Calculated properties

amorphous InGaZnO4 (cooled at 3 K/ps), O atom (bonded to 1 In and 2 Ga; 3.07 Å from the defect) at an O vacancy holding one H (charge +1; as H on metal; the missing O was bonded to 1 Ga and 2 Zn; nearest metals Ga at 1.5 Å, Zn at 2.0 Å, Zn at 2.6 Å, Ga at 2.9 Å and Ga at 2.9 Å) by DFT-r2SCAN (remark: not checked against measurements; a learned potential made the glass; includes a lasting rearrangement of the glass; without the cell's charged background, about 0.2 eV higher per unit of positive charge; with the core hole its sign may differ) → initial-state O 1s binding energy relative to the average for oxygen in the defect-free film 0.30 eV, initial-state ΔBE(O 1s) vs. the same atom without the defect 0.02 eV